First-principles data

According to optB88-vdW, LaGa6Zn in P4/mmm, no. 123 has a N(E) within ~0.2 eV of E_F of 0.390 states/eV per atom. According to optB88-vdW, Ni2ZrGe2 in I4/mmm, no. 139 has a N(E) within ~0.2 eV of E_F of 0.671 states/eV per atom. According to GGA-PBEsol, RaN2 in C2/c, no. 15 has a N(E) within ~0.2 eV of E_F of 0.508 states/eV per atom. At the optB88-vdW level, La2PdIrMg4 in Amm2, no. 38 shows a N(E) within ~0.2 eV of E_F of 0.594 states/eV per atom. According to r²SCAN, VTa2W3 in P4/mmm, no. 123 has a N(E) within ~0.2 eV of E_F of 0.787 states/eV per atom, an intraband plasma frequency ω_p (isotropic average) of 7.345 eV, an intraband plasma frequency ω_p (E ∥ ab) of 7.628 eV, a Drude ħω_p (c-axis component) of 6.744 eV, an orientation-averaged ρλ product of 6.670 10⁻¹⁶ Ω m² and a basal-plane resistivity scaling figure of merit (ρ_0λ) of 6.133 10⁻¹⁶ Ω m². According to BLYP, Mg6ZnSn in Amm2, no. 38 has a N(E) within ~0.2 eV of E_F of 0.414 states/eV per atom. At the vdW-DF3-opt1 level, CdSbP in I212121, no. 24 shows a N(E) within ~0.2 eV of E_F of 0.016 states/eV per atom. At the r2SCAN+rVV10 level, HfCoCuSi2 in I-4m2, no. 119 (lattice parameters set to HfRhCuSi2 values) shows a N(E) within ~0.2 eV of E_F of 0.656 states/eV per atom.